Simulation summary

SbO2 in Cm, no spin by DFT (r2SCAN) => formation energy -1.35 eV/atom [experimental value: Sb2O4 (phase not stated): formation enthalpy -895 kJ/mol (298 K)]
WMnFe3Ge in Amm2 by r2SCAN+rVV10 => formation energy 0.01 eV/atom
chlorine cyanide in Pmmn by r2SCAN+rVV10 => formation energy 0.31 eV/atom
RuWO5 in P2_1/c by r2SCAN+rVV10 => formation energy -1.75 eV/atom
Ti2Pt3Ag in C2/m by DFT (r2SCAN) => formation energy -0.80 eV/atom
BiNbSe4 in P3 by r2SCAN+rVV10 => formation energy -0.67 eV/atom
Be2Sc2CO3 in P2_1 by DFT (r2SCAN) => formation energy -2.43 eV/atom
Co3MnO8 in P-3m1 by DFT (r2SCAN) => formation energy -1.25 eV/atom
ScHfPt6 in R-3m by DFT (r2SCAN) => formation energy -1.12 eV/atom
Hf6GaSb in Pm-3 by DFT (r2SCAN) => formation energy -0.24 eV/atom
ZnHfRuO6 in P42nm by DFT (r2SCAN) => formation energy -1.93 eV/atom
Sr3Co2O5Br2 in C2 by r2SCAN+U+rVV10 => formation energy -2.15 eV/atom